Calculated properties

We ran r2SCAN+rVV10 on InBi2S4 [No. 166] and found that its magnetization M is 0.00 μB/atom.

When PbTiO4 [I41md] (carriers: electrons) is calculated with DFT-HSE06, the smallest vertical energy difference, up to 5 eV, between the electron band and the next band near the conduction band edge in HSE06 is 0.02 eV.

When V4Ni2O9 [No. 9] is calculated with r2SCAN+rVV10, the ΔE_f is -2.31 eV per atom.

We ran DFT-r2SCAN on AlZn2AsS2 [No. 156] and found that its ΔE_f is -0.85 eV per atom.

We ran r2SCAN+rVV10 on Sn16In31AuS16 [No. 1] and found that its mass density is 5.27 g/cm^3, its energy above the lowest-energy combination of other phases is 108 meV per atom and its atomisation energy per atom is 3.25 eV per atom.

When Sr3As4 [No. 43] is calculated with the study of doping limits (r2SCAN+rVV10, against HSE06's band edges), the n-type dopability limit below the conduction-band minimum (CBM) is -0.53 eV and the Fermi-level limit for hole doping, measured upward from the top of the valence band is -0.37 eV.

When ZrSr6O8 [No. 225] is calculated with r2SCAN+U, at the ground state's structure, the estimated depth of the Ce³⁺ 5d level below the conduction band edge is 0.67 eV.

When the Ru3FeCe2(21-31) surface [No. 166] is calculated with r2SCAN+rVV10, the E_vac − E_F is 3.41 eV.

When BeCu4Tm [No. 160] is calculated with DFT-r2SCAN, the mean atomic volume is 13.2 A^3/atom.

When AlGaAg2O4 [No. 13] is calculated with DFT-HSE06, the theoretical direct band gap is 2.45 eV and the theoretical band gap in the presence of spin-orbit coupling is 2.44 eV.

When K3VSe4 [I-42m] is calculated with DFT-HSE06, the theoretical bandgap energy is 2.34 eV.

We ran r2SCAN+rVV10 on SnO (tin monoxide) [No. 31] and found that its bulk modulus B is 21 GPa. In the lab, SnO (P4/nmm) shows a bulk modulus of 35 GPa.

When InSiTe3 [No. 162] is calculated with DFT-r2SCAN, the electronic contribution to the dielectric constant from r2SCAN is 11.01.

When InTe3 [No. 63] is calculated with r2SCAN+rVV10, the mean atomic volume is 30.8 A^3/atom.

We ran r2SCANh on CrCu7Y24O48 [No. 2] and found that its mean atomic volume is 12.8 A^3/atom.

When In2Sc4N [No. 65] is calculated with r2SCAN+rVV10, the ΔE_f is -1.03 eV per atom.